First-principles data

Compound, Symmetry, System, Theory, Mean nearest-neighbour distance [Å], Height difference between the highest and lowest nuclei in the film [Å], Closest atom–atom distance [Å]
Zn₂Ni₂Ge, P3̄m1, "(101̄0)-oriented surface, 3.4 Å film", r2SCAN meta-GGA, 2.343, 2.344, 2.309